DFT results

At the MACE-MPA-0 (machine-learned potential) level, TiNiSi-type TiPtGe(001) (7.5 Å thick layer) shows a surface energy of 1.75 J/m2.
At the DFT-r2SCAN level, monoclinic Ag1 Zn4(001) in C2/m, No. 12 (11.0 Å thick layer) shows a surface energy of 0.93 J/m2.
According to DFT-r2SCAN, tetragonal La2 Sb1 Te3(100) in P4/nmm, No. 129 (11.1 Å thick layer) has a surface energy of 0.75 J/m2.
At the DFT-PBEsol level, the (010) surface of RuRh2Pt6 in C2/m (5.8 Å film) shows a surface energy of 2.50 J/m2.
According to DFT-r2SCAN, orthorhombic As3 Fe2 Ti4(010) in Amm2, No. 38 (5.5 Å thick layer) (remark: doubtful) has a surface energy of 1.80 J/m2.
At the DFT-HSE06 level, hexagonal Ag1 Al1 Co2(11-20) in P-6m2, No. 187 (5.3 Å thick layer) (remark: doubtful: it includes the strain energy of another functional's geometry) shows a surface energy of 1.36 J/m2.
According to DFT (LDA), tetragonal Fe2 S2 Tl1(100) in I4/mmm, No. 139 (7.3 Å thick layer) (remark: doubtful: it includes the strain energy of another functional's geometry) has a surface energy of 1.19 J/m2.
At the r²SCAN+SOC level, cubic In1 Rh1 Ru1 Ti1(110) in F-43m, No. 216 (8.8 Å thick layer) (remark: doubtful: it includes the strain energy of another functional's geometry) shows a surface energy of 2.02 J/m2.
At the PET-OMAD-S (machine-learned potential) level, the (11-20) surface of MgV4GaC2 in P-6m2 (5.8 Å film) shows a surface energy of 2.67 J/m2.
At the r²SCAN+SOC level, rhombohedral Bi1 Cs1 Li1 Tl1(11-20) in R3m, No. 160 (7.3 Å thick layer) (remark: doubtful: it includes the strain energy of another functional's geometry) shows a surface energy of 0.28 J/m2.
According to PET-MAD-S 1.6 (machine-learned potential), tetragonal Ba1 Ir2 Sn2(100) in P4/nmm, No. 129 (4.5 Å thick layer) has a surface energy of 0.81 J/m2.
According to BLYP, orthorhombic Ga1 Ir1 La1 Y1(010) in Amm2, No. 38 (8.3 Å thick layer) (remark: doubtful: it includes the strain energy of another functional's geometry) has a surface energy of 0.78 J/m2.